formula & space group & case & functional & conduction-band effective mass [m_0] \\
\hline
Al$_2$As$_3$Ga$_2$P & #156 & +1% uniaxial strain along [0001] & PBEsol+D3(BJ) & 0.31 \\
LiHfNO & Pmmn & - & TASK & 0.63 \\
As3N5 & C2/c & at 10 GPa & GGA-PBEsol & 0.28 \\
AsNa$_2$O$_4$Tl & #121 & - & r²SCAN & 0.70 \\